Formula & System & Functional & Remark & Result \\
\hline
dehydrated amorphous SiO$_2$ surface exposing strained silicon atoms and bearing 1.4 free OH groups per square nanometer & C atom (in C7H5CoO2; bonded to H, 2 C and Co; one of 5 alike) of reacted CoCp(CO)2 (inserted into a surface Si-O bond), at a coverage of 0.69/nm² & r2SCAN on r2SCAN+rVV10 geometries & one small patch, and a learned potential made the glass; the surface is metastable, as it has a lower form; other products may be lower & Bader charge on C in the ground state -0.13 e; Bader charge of C with the core hole (hole charge included) -1.20 e; screening electrons gained by the adsorbate with the core hole (Bader count, which overstates charge transfer) 0.28; peak-to-peak variation of the initial-state carbon 1s shift among like atoms 0.28 eV \\
(0001) surface of ruthenium with every fcc hollow occupied by one hydrogen atom & C atom (in C11H24HfN3, which has no bond to the surface; bonded to 3 H and N; 3.9 Å above the adsorbate-free surface's top heavy atom) of reacted HfCp(NMe2)3 (turned into C11H24HfN3 (with H from the slab, with no bond to the surface)), at a coverage of 0.99/nm² & r2SCAN on r2SCAN+rVV10 geometries & other products may be lower & Bader charge on C in the ground state 0.36 e \\